formula & space group & system & functional & remark & result \\
\hline
a bilayer of GaSe-type GaInSe2 (Se-Ga-In-Se from the bottom) on GaSe-type GaInSe2 (Se-In-Ga-Se from the bottom) midway between AbbA BaaB and AbbA CbbC stacking & - & sites lettered from the bottom, anions in capitals & r²SCAN+rVV10 & not checked against measurements & energy relative to AbbA BaaB stacking 16.06 meV per unit cell; interlayer spacing between the facing atomic planes 3.364 Å \\
bilayer of WSSe (Se-W-S from the bottom) on WSSe (S-W-Se from the bottom) midway between AbA BcB and AbA CaC stacking & - & out-of-plane pressure of 1 GPa, stacking labeled bottom to top, anions in uppercase & HSE06-D3(BJ) on r²SCAN+rVV10 geometries & not checked against measurements; sensitive to the layer spacing, which this method didn't relax & energy (enthalpy) relative to AbA BcB stacking 31.95 meV per unit cell \\
rutile tin dioxide & P4₂/mnm & La_Sn, BTE-RTA, T = 300 K, q = -1, n_def = 1e20 cm⁻³, carrier-phonon scattering not included & r²SCAN + T-matrix and Boltzmann transport & this method missed its lab check on dopants that give free carriers; the defect's scattering is probably a little low & phonon frequency (below which 50% of the heat is carried) 2.8 THz; phonon mean free path (below which 50% of the heat is carried) 60 nm \\
decomposition of Al(CH₃)₂Cl* to Al(CH₃)Cl* + CH₃* on F-covered Al/Rh-terminated RhAl(110) at 11.9 F/nm² & - & periodic surface cell of 1.01 square nanometres & rev-vdW-DF2 & this method missed its lab check on clean surfaces' barriers; the layer has a lower arrangement that the search missed; the saddle has no imaginary mode on a rigid slab; the surface itself rearranges; the layer rearranges into a higher form than its reference, and a lower one may exist; may include a further rebuilding of the surface; it binds differently on the clean surface & energy of the transition state less that on the clean surface, both relative to the gas -0.05 eV \\
TiAlN₂ & I4₁/amd & one Cl atom captured by the N monovacancy, Cl surrounded by 3 Al + 3 Ti + 2 N, incl. vacancy formation, μ_Cl from gaseous Cl₂, μ_N of the removed atom from elemental N & r²SCAN & not checked against measurements & solution energy (without zero-point energy) 5.26 eV; solution energy (with zero-point energy) 5.30 eV \\
SiH₄* → SiH₃* + H* on CsCl-type RuSi(110), Ru/Si termination, 6.2 CO per nm² precoverage & - & periodic surface cell of 0.97 square nanometres & RPBE//rev-vdW-DF2 & it may split as it lands & activation barrier from the adsorbed reactant 0.66 eV \\
Hf(C₆H₅O₃)(OH)₅²⁻ ion in water solution & - & octahedral, singlet, ligand bound by 1 phenolic O; ligand, in any protonation state: maltolate & B3LYP-D4/C-PCM with 12 explicit outer waters & - & mean bond length from Hf to the ligand's phenolic O 2.157 Å; mean bond length from Hf to hydroxide 2.108 Å; number of hydrogen bonds donated to the outer waters 3; number of hydrogen bonds accepted from the outer waters 10 \\
initially bare TiN(100), with N replaced by O at 1.4 per nm² & - & recoil ejection of O from the surface, outward normal impulse on the oxygen atom, bound to the surface via 5 titanium neighbors and recessed 0.14 Å from the highest atom, recoil energy 8.929 eV, one trajectory in a 0.71 nm² cell at 0 K & r²SCAN molecular dynamics & - & kinetic energy of the O along the normal (at 55.32 fs) 0.95 eV; kinetic energy of the O along the normal (at 71.9 fs) 0.77 eV \\
sapphire (alumina) & - & C_O-La_Al, charge -1, spin 1/2, about C1 symmetry, nucleus: Al with 5 O at 1.88 to 2.06 Å and 1 C at 1.89 Å, 1.89 Å from the atom with the most spin & PBEsol on HSE06 geometries & the isotropic part lacks core polarization & isotropic ²⁷Al hyperfine coupling a -33.6 MHz; axial ²⁷Al hyperfine coupling b (A∥ = a + 2b) 1.92 MHz \\
gaseous RuH(CO) & - & name: carbonylhydridoruthenium & G0W0@ωB97X-D3(BJ)//ωB97X-D3(BJ) & not checked against measurements & binding energy of occupied level 7 (counted from the highest, with levels of like energy grouped) 11.3 eV; binding energy of occupied level 8 (counted from the highest, with levels of like energy grouped) 14.9 eV; binding energy of occupied level 9 (counted from the highest, with levels of like energy grouped) 14.9 eV; binding energy of occupied level 10 (counted from the highest, with levels of like energy grouped) 18.1 eV; binding energy of occupied level 11 (counted from the highest, with levels of like energy grouped) 33.5 eV \\
unfunctionalized AlN(101̄0) & - & ordered monolayer of the carboxylic acid C3H6O2 (R-COOH → RCOO* + H*, R = ethyl, H* on a surface anion), molecules packed at 4.32 per nm², 2 to a cell & BEEF-vdW on rev-vdW-DF2 geometries & this kind of calculation missed its lab check; such changes were mostly too negative & change in work function on coating (the step in the vacuum level, with no band bending) -0.76 eV \\
Sr single atom on a free-standing 1H-MoSe₂ monolayer with a single O-for-Se substitution in the top Se layer & - & at the first-order saddle point of the penetration path & r²SCAN+rVV10 & - & height above the sheet's mid-plane -0.37 Å; Bader charge of Sr 1.26 e; Hirshfeld moment of Sr 0.00 μB; net spin moment 0.0 μB; shortest Sr-O distance 2.23 Å; shortest Sr-Mo distance 2.52 Å \\
ligand-exchange pathway from NbH₃F₂ + BH₃ to NbH₄F + BH₂F in the gas phase & - & - & collision-limit rate theory on ωB97M-V//ωB97X-D3(BJ) & not checked against measurements; no saddle was found, and the real rate may be far lower; one step's saddle wasn't found in DFT; the pair may be trapped as a complex & log10 of an upper bound on the rate constant in cm³ molecule⁻¹ s⁻¹ (100 °C, high-pressure limit) -19.2; log10 of an upper bound on the rate constant in cm³ molecule⁻¹ s⁻¹ (200 °C, high-pressure limit) -16.8; log10 of an upper bound on the rate constant in cm³ molecule⁻¹ s⁻¹ (300 °C, high-pressure limit) -15.2; log10 of an upper bound on the rate constant in cm³ molecule⁻¹ s⁻¹ (400 °C, high-pressure limit) -14.1 \\
amorphous indium gallium zinc oxide with an atomic ratio of In:Ga:Zn = 4:1:1 & - & O atom (bonded to 3 In at 2.07 to 2.11 Å), non-defective cell, melt-quench realization 7 & HSE06 on r²SCAN geometries & such values missed their lab check; a learned potential made the glass & quadrupole coupling C_Q of ¹⁷O 3.80 MHz \\
α-cristobalite SiO2(101) with 4.9 single silanols per nm² & - & reaction Sn-O-H* + SiH(NMe2)3 → Sn-O-SiH(NMe2)2* + HNMe2 (next cycle's ligand exchange; following O-H* + SnCl4 → O-SnCl3* + HCl and then O-SnCl3* + H2O → O-SnCl2(OH)* + HCl and then O-SnCl2(OH)* + H2O → O-SnCl(OH)2* + HCl and then O-SnCl(OH)2* + H2O → O-Sn(OH)3* + HCl; the grafted Sn is bonded to one O and one OH of the surface), 1.63 nm² cell & r²SCAN+rVV10 & not checked against measurements; the starting surface has a lower form & reaction energy (from the separated reactants to the separated products) -1.37 eV; reaction energy (from the separated reactants to the separated products, at the best site found) -1.45 eV; reaction energy (from the separated reactants to the adsorbed products, before desorption) -2.11 eV; desorption energy of the gaseous product 0.74 eV \\
fluorinated bixbyite In2O3(111), with 3.4 F per nm² & - & reaction In* + 3 F* + NMe3(g) → In vacancy + InF3(NMe3)(g) at a top In atom (originally bonded to 3 O and 3 F), 1.78 nm² cell & RPBE//r²SCAN+rVV10 & not checked against measurements & overall reaction energy per atom removed 2.68 eV \\